Simulation summary

crystal  case  functional  remark  result
amorphous TiO2  electrons trapped by the film itself  HSE06  this method failed its lab check; a learned potential made the glass  σ of ε(0/-1) − E$_{VBM}$ over sites 0.08 eV; σ of ε(0/-2) − E$_{VBM}$ over sites 0.10 eV
melt-quenched amorphous hafnium lanthanum aluminum yttrium oxide (Hf$_{0.33}$La$_{0.26}$Al$_{0.24}$Y$_{0.17}$O$_{1.665}$)  -  r²SCAN+rVV10  a learned potential made the glass; this method failed its lab check; its conductivities tend to be low  vibrational thermal conductivity at 100 K in the Allen–Feldman model 0.398 W/mK; vibrational thermal conductivity at 150 K in the Allen–Feldman model 0.548 W/mK; vibrational thermal conductivity at 200 K in the Allen–Feldman model 0.657 W/mK; vibrational thermal conductivity at 250 K in the Allen–Feldman model 0.735 W/mK; vibrational thermal conductivity at 400 K in the Allen–Feldman model 0.857 W/mK; vibrational thermal conductivity at 500 K in the Allen–Feldman model 0.895 W/mK
melt-quenched amorphous Al$_{2}$HfO$_{5}$  silicon substituting for aluminum, mean over sites  HSE06  this method missed its lab check; a learned potential made the glass; only 3 of 6 sites gave a value  vertical (Franck–Condon) 0 → +1 transition level above the VBM 2.23 eV; vertical CTL (0 → +1) depth from the CBM 3.48 eV
melt-quenched amorphous Si$_{21.4}$Y$_{15.5}$O$_{57.5}$N$_{5.7}$  -  r2SCAN  a learned potential made the glass  calculated electronic band gap taking tail states into account 4.003 eV
melt-quenched amorphous ZTO (Sn:Zn = 67:33)  -  r2SCAN  a learned potential made the glass  ε(0) 14.199
melt-quenched amorphous aluminum hafnium oxide (Al$_{0.55}$Hf$_{0.45}$O$_{1.725}$)  -  r²SCAN+rVV10  a learned potential made the glass; this method failed its lab check; its conductivities tend to be low  vibrational thermal conductivity at 600 K in the Allen–Feldman model 1.13 W/mK
amorphous Al58Si36Zr6 oxide  -  r²SCAN+rVV10  a learned potential made the glass  mass density (ρ) 2.995 g/cm³; modulus of elasticity in tension 119.258 GPa; cation coordination number (mean) 4.451; average bond distance 1.776 angstrom; ΔE$_{f}$ -3.115 eV per atom
amorphous Sn71Mg22Ga7 oxide  -  r2SCAN  a learned potential made the glass  ε(0) 14.472